DFT results

r2SCAN with HSE06's shift run on a-La₂O₃–Sc₂O₃–Al₂O₃ (47 mol% La₂O₃, 30 mol% Sc₂O₃, 23 mol% Al₂O₃) (remark: a learned potential made the glass) finished: calculated Tauc gap = 5.38 eV, n at 633 nm = 2.004
r2SCAN with HSE06's shift run on a-(HfO₂)₀.₆₉₃(Ta₂O₅)₀.₃₀₇ (remark: a learned potential made the glass) finished: calculated Tauc gap = 4.77 eV, n at 633 nm = 2.131
r2SCAN+rVV10 run on a-(La₂O₃)₀.₂₅(SrO)₀.₄₅(ZrO₂)₀.₃ (remark: a learned potential made the glass) finished: ρ = 5.419 g/cm3, Young's modulus = 79.2 GPa, avg. CN of cations = 6.14, bond length averaged over all bonds = 2.408 angstrom, ΔE_form = -3.49 eV atom⁻¹
r2SCAN with HSE06's shift run on a-Ge₂₄Sb₁₅Te₂₁Se₄₀ (at.%) (remark: a learned potential made the glass) finished: n at 1550 nm = 3.350
r2SCAN+rVV10 run on a-Hf₀.₈₉Al₀.₁₁O₁.₇₅N₀.₁₃ (remark: a learned potential made the glass) finished: ρ = 9.109 g/cm3, Young's modulus = 156 GPa, avg. CN of cations = 6.19, bond length averaged over all bonds = 2.085 angstrom, ΔE_form = -3.53 eV atom⁻¹
r2SCAN+rVV10 run on a-(In₂O₃)₀.₅₃₈(MgO)₀.₂₆₂(SiO₂)₀.₂ (remark: a learned potential made the glass) finished: ρ = 5.856 g/cm3, Young's modulus = 105 GPa, avg. CN of cations = 5.32, bond length averaged over all bonds = 2.087 angstrom, ΔE_form = -2.12 eV atom⁻¹
r²SCAN run on a-(Lu₂O₃)₀.₃₃₃(ZrO₂)₀.₄₁₃(HfO₂)₀.₂₅₃ (remark: a learned potential made the glass) finished: static relative permittivity = 18.6
r²SCAN run on a-(TiO₂)₀.₈₉₅(La₂O₃)₀.₀₅₃(HfO₂)₀.₀₅₃ (remark: a learned potential made the glass) finished: static relative permittivity = 29.9
r2SCAN+rVV10 run on a-B2O3-CaO (molar ratio 53.8:46.2) (remark: a learned potential made the glass) finished: ρ = 2.534 g/cm3, Young's modulus = 61.9 GPa, avg. CN of cations = 4.24, bond length averaged over all bonds = 1.876 angstrom, ΔE_form = -2.82 eV atom⁻¹
r2SCAN+rVV10 run on a-ZrO₂–TiO₂ (90 mol% ZrO₂, 10 mol% TiO₂) (remark: a learned potential made the glass) finished: ρ = 5.432 g/cm3, Young's modulus = 146 GPa, avg. CN of cations = 6.58, bond length averaged over all bonds = 2.124 angstrom, ΔE_form = -3.63 eV atom⁻¹
r2SCAN+rVV10 run on a-(Al₂O₃)₀.₆₃₉(TiO₂)₀.₂₃(HfO₂)₀.₁₃₁ (remark: a learned potential made the glass) finished: ρ = 3.979 g/cm3, Young's modulus = 164 GPa, avg. CN of cations = 4.94, bond length averaged over all bonds = 1.864 angstrom, ΔE_form = -3.28 eV atom⁻¹
r2SCAN with HSE06's shift run on a-(HfO₂)₀.₇₅(Sc₂O₃)₀.₀₈₇(TiO₂)₀.₁₆₃ (remark: a learned potential made the glass) finished: calculated Tauc gap = 4.44 eV, n at 633 nm = 2.122
r²SCAN run on a-SiO2-P2O5-MgO (molar ratio 59.8:14.9:25.3) (remark: a learned potential made the glass) finished: static relative permittivity = 4.79
r²SCAN run on a-Ge₂₆Se₅₇S₁₇ (at.%) (remark: a learned potential made the glass) finished: static relative permittivity = 7.64
r2SCAN with HSE06's shift run on amorphous Hf76Ti19Al5 oxide (remark: a learned potential made the glass) finished: calculated Tauc gap = 4.32 eV, n at 633 nm = 2.139
r²SCAN run on a-(HfO₂)₀.₆₉(BaO)₀.₃₁ (remark: a learned potential made the glass) finished: static relative permittivity = 15.7
HSE run on a-Ge₁₄As₂₇Te₄₈.₄Se₁₀.₆ (at.%) (remark: a learned potential made the glass) finished: calculated electronic band gap ignoring tail states = 1.39 eV
HSE run on a-(Al₂O₃)₀.₃₀₇(SiO₂)₀.₅₇₁(La₂O₃)₀.₁₂₁ (remark: a learned potential made the glass) finished: calculated gap with tail states = 5.75 eV
r²SCAN run on Co₆₉Fe₁₆B₁₅ amorphous alloy (at.%) (remark: a learned potential made the glass) finished: ρ = 8.306 g/cm3, average coordination number Z = 12.4, bond length averaged over all bonds = 2.452 angstrom, ΔE_form = 0.0323 eV atom⁻¹
r2SCAN with HSE06's shift run on amorphous Ta70Ba17Ge13 oxide (remark: a learned potential made the glass) finished: calculated Tauc gap = 4.79 eV, n at 633 nm = 1.983
r2SCAN with HSE06's shift run on a-(SnO₂)₀.₇₈₉(WO₃)₀.₁₅₈(In₂O₃)₀.₀₅₃ (remark: a learned potential made the glass) finished: calculated Tauc gap = 3.00 eV, n at 633 nm = 2.087
r²SCAN run on amorphous In5Se57Te38 (remark: a learned potential made the glass) finished: static relative permittivity = 23.1
r²SCAN run on a-Si₁₉As₁₅Se₆₆ (at.%) (remark: a learned potential made the glass) finished: static relative permittivity = 8.11
r2SCAN with HSE06's shift run on a-Ge₁₃Sb₃₂Te₅₅ (at.%) (remark: a learned potential made the glass; this method failed a lab check: Tauc gap, between like materials) finished: calculated Tauc gap = 0.543 eV
r2SCAN with HSE06's shift run on amorphous Hf39Ta31Y30 oxide (remark: a learned potential made the glass) finished: calculated Tauc gap = 5.00 eV, n at 633 nm = 2.073
r2SCAN+rVV10 run on a-(Bi₂O₃)₀.₃₃₃(TiO₂)₀.₄(PbO)₀.₂₆₇ (remark: a learned potential made the glass) finished: ρ = 7.390 g/cm3, Young's modulus = 47.2 GPa, avg. CN of cations = 5.17, bond length averaged over all bonds = 2.206 angstrom, ΔE_form = -2.00 eV atom⁻¹
r2SCAN with HSE06's shift run on amorphous Al57Si36Mg7 oxide (remark: a learned potential made the glass) finished: calculated Tauc gap = 5.82 eV, n at 633 nm = 1.595
r2SCAN+D3 run on a-Ga₁₁Ge₈Sb₁₃Se₆₈ (at.%) (remark: a learned potential made the glass) finished: calculated electronic band gap ignoring tail states = 1.51 eV
r2SCAN+rVV10 run on a-Ge₃₆Te₂₈Se₃₆ (at.%) (remark: a learned potential made the glass) finished: ρ = 4.856 g/cm3, Young's modulus = 22.4 GPa, average coordination number Z = 2.75, bond length averaged over all bonds = 2.506 angstrom, ΔE_form = -0.0924 eV atom⁻¹
r2SCAN+rVV10 run on a-Ge₂₄As₄₆S₃₀ (at.%) (remark: a learned potential made the glass) finished: ρ = 4.017 g/cm3, Young's modulus = 30.6 GPa, average coordination number Z = 2.93, bond length averaged over all bonds = 2.392 angstrom, ΔE_form = -0.0532 eV atom⁻¹
r²SCAN run on a-(In₂O₃)₀.₇₅₄(SiO₂)₀.₁₅₈(ZnO)₀.₀₈₈ (remark: a learned potential made the glass) finished: static relative permittivity = 15.4
r²SCAN run on amorphous Ga22Ge5Te73 (remark: a learned potential made the glass) finished: static relative permittivity = 25.1